Simulation summary

| crystal | symmetry | method | result |
|---|---|---|---|
| Sc11Nb3O24 | P1 | DFT (r2SCAN) | nearest neighbours (Nb–O) 1.90 Å; nearest neighbours (Sc–O) 2.01 Å |
| SrRh2Ga5 | Immm | DFT (r2SCAN) | nearest neighbours (Rh–Ga) 2.37 Å; nearest neighbours (Sr–Ga) 3.35 Å |
| RhCu3Al6 | Pnnm, No. 58 | DFT (r2SCAN) | nearest neighbours (Cu–Al) 2.47 Å; nearest neighbours (Rh–Al) 2.49 Å |
| TlPbVCl6 | P312, No. 149 | r2SCAN+U+rVV10 | nearest neighbours (V–Cl) 2.40 Å; nearest neighbours (Pb–Cl) 2.87 Å; nearest neighbours (Tl–Cl) 3.14 Å |